Calculated properties

At the r2SCAN+rVV10 level, a PbZr0.5Ti0.5O3(001) thin-film capacitor (polar tetragonal P4mm phase) with Ni-terminated NiAl(001) electrodes at zero bias (short circuit) (16 cation planes thick, ending in (Zr,Ti)O2 below and PbO above, ordered alloy, CsCl-type NiAl strained to fit the film, abrupt single-domain model, polarized away from the top interface, at the interface that the polarization points toward) (remark: not checked against measurements) shows an areal density of contacts from the film's Ti to the electrode's Al of 3.1 per nm², a shortest length of contacts from the film's Ti to the electrode's Al of 3.20 Å and a mean length of contacts from the film's Ti to the electrode's Al of 3.20 Å.